Calculated properties

r²SCAN, intrinsic part, bands filled at 300 K run on Cu2GeTe2Se (Imm2, orthorhombic) finished: unconventional spin Hall conductivity (r²SCAN, spin polarisation along the spin flow) = 14 ħ/e S/cm, intrinsic spin Hall conductivity calculated with r²SCAN = 75 ħ/e S/cm
r2SCAN meta-GGA run on Os3Co5 (Cmmm, orthorhombic) finished: formation energy = 0.26 eV/atom